{"formula": "a-Ga-Zn-O (cation ratio Ga:Zn = 1:2)", "case": "O atom (bonded to 1 Ga and 3 Zn; 3.77 Å from the defect) at an O vacancy (charge +2; the missing O was bonded to 1 Ga and 2 Zn; nearest metals Zn at 2.1 Å, Zn at 2.1 Å, Ga at 2.5 Å, Zn at 2.9 Å and Zn at 3.3 Å)", "xc": "HSE06 on r²SCAN geometries", "remark": "such values missed their lab check; a learned potential made the glass; includes a lasting rearrangement of the glass", "C_Q (e²qQ/h) of ¹⁷O [MHz]": -2.91}
{"formula": "IrO(CH2CHCH2)_ads on iridium (100)", "xc": "rev-vdW-DF2", "shortest Ir(adsorbate)–Ir(surface) bond length [angstrom]": 2.58, "minimum adsorbate–surface C–Ir distance [angstrom]": 2.12, "minimum adsorbate–surface O–Ir distance [angstrom]": 1.93, "Ir–C bond length in the adsorbate [angstrom]": 2.04, "d_C–C of the adsorbed species [angstrom]": 1.49, "Ir–O bond length in the adsorbate [angstrom]": 1.88}